When CsRbZrCl6 (F-43m) is calculated with SCAN (remark: doubtful), the direction-averaged hole mass mh (harmonic mean) is 1.851 m0.

We ran LDA on MoSSe (P63mc) and found that its direction-averaged hole mass mh (harmonic mean) is 0.754 m0.